Simulation summary

Calculations on hydrolysis of the Si–N bond in the silicon nitride cluster model Si(NH2)2F-N(SiH3)2 by water in aqueous solution (3 further explicit waters, in pure water, associative path) with PBE0-D3(BJ)/SMD//B3LYP-D4 (remark: this method missed its lab check; in ωB97M-V/SMD it lies below a neighboring minimum, so is no barrier from that side) yield a G_rel of the 1st TS (forming Si–O bond, 25 °C, zero at separated reactants) of 44.4 kJ mol⁻¹, a free energy of the fifth transition state (hydrogen transfer) with respect to the isolated reactants at 25 °C of 19.5 kJ mol⁻¹ and a Gibbs energy of the seventh transition state relative to the separated reactants (Si-N breaks, 25 °C) of 23.2 kJ/mol.

Calculations on the reaction Al(C2H5)2F* → Al(C2H5)2* + F* on Al-terminated Al3Ti(110) with harmonic transition-state theory on r²SCAN+rVV10//rev-vdW-DF2 (remark: the same calculation in rev-vdW-DF2 missed its lab check on barriers) yield a decadic logarithm of the forward rate coefficient in s⁻¹ at 200 °C of 6.6, a decadic logarithm of the forward rate coefficient in s⁻¹ at 300 °C of 7.7, a decadic logarithm of the forward rate coefficient in s⁻¹ at 400 °C of 8.5, a log10 of the reverse reaction rate per site in s⁻¹ at unit coverages and 300 °C of 9.9 and a log10 of the fraction of gas-phase collisions with the surface that lead to reaction at 300 °C of 0.0.

Calculations on gaseous MoCp(CO)3⁻ (singlet, anion of: tricarbonyl(cyclopentadienyl)molybdenum) with ωB97X-D3(BJ) yield a ZPVE of 2.978 eV.

With r²SCAN-D4//ωB97X-D3(BJ), we obtain for the gas-phase dissociative electron attachment e⁻ + SiCl(NMe2) → Si(NMe2)⁻ + Cl (remark: not checked against measurements; a ground state's spin is unsure) a thermochemical onset at 0 K of 4.17 eV.

Calculations on a surface Ir atom (bonded to H and 9 Ir; 0.1 Å above the adsorbate-free surface's top heavy atom) beside reacted HCl (split into Cl (on Ir) and H (on Ir)) on clean Ir(111) (coverage 0.98 per nm²) with r²SCAN on r²SCAN+rVV10 geometries (remark: other products may be lower) yield a Bader charge on Ir in the ground state of -0.03 e and a net Bader charge of the core-ionized iridium atom, core-hole charge included of -0.22 e.

Calculations on HfO2:La,Ge (antipolar Pbca, La = 12.5% of cations, Ge = 6.25% of cations, compensating V_O = 3.12% of O sites) (stress-free, one quasi-random Hf26La4Ge2O62 cell) with r²SCAN+rVV10 (remark: not checked against measurements) yield a min(a_pc, b_pc, c_pc) of 5.063 Å, an intermediate pseudocubic lattice constant of 5.124 Å and a max(a_pc, b_pc, c_pc) of 5.266 Å.

With rev-vdW-DF2, we obtain for scission of chemisorbed COH into adsorbed CO and adsorbed H on CsCl-type RuSi(110) with Ru/Si termination (remark: this method missed its lab check) an activation barrier relative to the adsorbed reactant of 0.74 eV.

Calculations on the gas-phase dissociative electron attachment e⁻ + TaCl4(NEtMe) → TaCl4 + NEtMe⁻ with B2GP-PLYP-D3(BJ)//ωB97X-D3(BJ) (remark: not checked against measurements) yield a thermochemical onset at 0 K of 2.93 eV.